Simulation summary

| crystal | space group | functional | remark | ΔE$_{f}$ [eV per atom] |
|---|---|---|---|---|
| Ba$_{2}$Sr$_{2}$Pd$_{2}$Au | No. 160 | r2SCAN meta-GGA | - | -0.53 |
| Ca$_{2}$Pd$_{3}$Sn$_{2}$ | No. 160 | MS0 | doubtful: it includes the strain energy of another functional's geometry | -0.73 |
| Ca$_{3}$Ga$_{2}$O$_{6}$ | No. 139 | r2SCAN meta-GGA | - | -2.68 |
| Lu$_{2}$Sc$_{2}$HfN$_{4}$ | No. 8 | r2SCAN meta-GGA | - | -1.85 |
| Hf$_{2}$RuRh | No. 225 | DFT (PBEsol) | - | -0.78 |
| Ba$_{2}$RhNi | No. 160 | BEEF-vdW | doubtful: it includes the strain energy of another functional's geometry | -0.22 |
| ZrTi$_{2}$N$_{4}$ | No. 63 | r2SCAN+D3(BJ) | - | -1.80 |
| FeNbGe$_{2}$ | No. 129 | PET-OMat-S (machine-learned potential) | - | -0.25 |
| KRbCo$_{4}$Se$_{4}$ | No. 65 | HSE06 hybrid DFT | doubtful | -0.84 |
| IrBiTe | No. 198 | WC | doubtful: it includes the strain energy of another functional's geometry | -0.22 |
| LaCo2GeN | Cmcm | HSE06 hybrid DFT | doubtful: the cell isn't fully relaxed | -0.61 |
| Na$_{2}$CdSiS$_{4}$ | No. 121 | AM05 | - | -0.92 |
| SrVSbO$_{6}$ | No. 8 | r2SCAN meta-GGA | - | -2.39 |
| Pd$_{7}$Sn$_{4}$Pb$_{4}$ | No. 6 | r2SCAN meta-GGA | - | -0.34 |
| Mg$_{2}$GaAl$_{2}$InO$_{8}$ | No. 8 | r2SCAN meta-GGA | - | -2.74 |
| Ba$_{2}$PdGe | No. 160 | vdW-DF3-opt1 | doubtful: it includes the strain energy of another functional's geometry | -0.62 |